HSE06 predicts that KMgCrBr6 (#163) has a sizes of the largest moments within atomic spheres (Cr) of 2.93 μB. HSE06 predicts that MnH2P2O7 (#15) has a sizes of the largest moments within atomic spheres (Mn) of 4.22 μB. HSE06 predicts that CaAgBr4 (P21/c) has a sizes of the largest moments within atomic spheres (Ag) of 0.32 μB and a sizes of the largest moments within atomic spheres (Br) of 0.14 μB. HSE06 predicts that InTaVO6 (#15) has a sizes of the largest moments within atomic spheres (V) of 0.78 μB.